r2SCAN+rVV10 gives a surface Hf atom (bonded to 5 O, and to Cl of the adsorbate; 0.9 Å below the adsorbate-free surface's top heavy atom; one of 2 alike) beside intact adsorbed SiCl4 on pristine (001) facet of m-HfO2 (coverage 0.95 per nm²) (remark: the surface is metastable, as it has a lower form; at best metastable, as a reacted form is lower) a smallest bonded Hf–O distance of 1.98 Å, a maximum bond distance r_max(Hf–O) of 2.42 Å and a hafnium–chlorine bond distance to the adsorbate of 2.54 Å.